DFT results

* Ni2GeSi in P21: DFT-PBEsol formation energy -0.35 eV atom⁻¹
* BeBr2 in Ibam, neutral Br vacancy, 30-atom cell: r2SCAN+D3(BJ) average outward movement of the atoms coordinating the defect site 0.010 Å, maximum displacement of a host atom from its unrelaxed position 0.346 Å
* intermetallic CoAgAl2 in P4/mmm: DFT (LDA) (remark: doubtful) average Fermi velocity 4.640 10⁵ m/s
* CuYOS (11-20) in R3m, thickness t = 9.5 Å: HSEsol calculated minimum vertical band gap 2.743 eV